Calculated properties

compound & space group & case & theory & result \\
\hline
AuInSn & Pmn2₁, No. 31 & - & vdW-DF3-opt2 & DOS near EF (about ±0.4 eV) 0.428 states/eV per atom \\
LiAg₂SbS₄ & I4̄, No. 82 & -0.5% [110] uniaxial strain & DFT (r2SCAN) & strain energy 0.080 meV/atom; uniaxial stress (+ tensile, − compressive) -0.226 GPa \\